Calculated properties

DFT-r2SCAN predicts that rhombohedral Sr3MgPdO6 (space group R-3c) has a Sr root mean square displacement (1D RMSD) at 0 K of 0.038 Å, a Mg root mean square displacement (1D RMSD) at 0 K of 0.051 Å, a Pd root mean square displacement (1D RMSD) at 0 K of 0.029 Å and an O root mean square displacement (1D RMSD) at 0 K of 0.057 Å.
DFT-r2SCAN predicts that monoclinic AgCuF4 (space group P21/c) (T/K = 300) has a frequency ω at which the normalized cumulative κL of 100 nm grains reaches 50% of 58 cm-1 and a frequency ω at which the normalized cumulative κL of 100 nm grains reaches 90% of 199 cm-1.
DFT-r2SCAN predicts that tetragonal ScRuSbO6 (space group P42nm) (T/K = 300) has a frequency at which the normalised accumulated lattice thermal conductivity reaches 50% of 84 cm-1 and a frequency at which the normalised accumulated lattice thermal conductivity reaches 90% of 207 cm-1.
DFT-HSE06 predicts that rhombohedral Ba2CoB6O12 (space group R-3) has an ε_inf of 2.87, a refraction index of 1.69, a double refraction of 0.113, a normal-incidence reflectance below the band gap of 0.066 and an electronic polarizability volume of 22.1 Å³ per formula unit.
r2SCAN+U predicts that triclinic La4NiCo3O12 (space group P-1) has a La root mean square displacement (1D RMSD) at 298 K of 0.072 Å, a Ni root mean square displacement (1D RMSD) at 298 K of 0.060 Å, a Co root mean square displacement (1D RMSD) at 298 K of 0.057 Å and an O root mean square displacement (1D RMSD) at 298 K of 0.084 Å.
r2SCAN+U predicts that Rb2NiF6 (space group Fm-3m) has a static dielectric constant of 4.6.
r2SCAN + spin-orbit coupling predicts that conduction electrons in orthorhombic lead uranate (PbUO4) (space group Pbcm) (remark: The undoped crystal's own electrons and holes change the coefficient by 10 μV/K or more up to 10¹⁸ per cm³ at 900 K, and the second set's often at heavier doping and lower temperature too. Those values hang on the gap, and on giving electrons and holes the same relaxation time. r2SCAN usually makes a gap too narrow. HSE06 gives these bands a gap of 2.77 eV; The electrons are so heavy that they may hop rather than move in bands, which the calculation assumes) has a Seebeck coefficient (1e+18 cm⁻³ doping, 600 K) of -804 μV K⁻¹, a Seebeck coefficient (1e+19 cm⁻³ doping, 600 K) of -606 μV K⁻¹, a Seebeck coefficient (1e+20 cm⁻³ doping, 600 K) of -407 μV K⁻¹ and a Seebeck coefficient (1e+21 cm⁻³ doping, 600 K) of -208 μV K⁻¹.
DFT-r2SCAN predicts that CaF2-type cobalt disilicide has an average linear CTE at 1000 K of 9.8 ppm/K and an average linear CTE at 1300 K of 10.0 ppm/K.
r2SCAN+U+rVV10 gives hexagonal cesium manganese bromide (CsMnBr3) (space group P63/mmc) a net spin moment of 0.00 μB/atom.
DFT-HSE06 predicts that Cu2ZrSe2S (space group C2/m) has an ε_inf of 8.29, a refraction index of 2.88, a double refraction of 0.332, a normal-incidence reflectance below the band gap of 0.235 and an electronic polarizability volume of 20.8 Å³ per formula unit.
DFT-r2SCAN predicts that orthorhombic InGa2N3 (space group Cmc21) (T/K = 600) has a frequency ω at which the normalized cumulative κL of 100 nm grains reaches 50% of 123 cm-1 and a frequency ω at which the normalized cumulative κL of 100 nm grains reaches 90% of 229 cm-1.
r2SCAN+rVV10 gives BaLaCuTeSe2 (space group Cmcm) (remark: has imaginary modes; without LO-TO splitting) a highest phonon wavenumber at q = 0 (without LO–TO splitting) of 182 cm-1.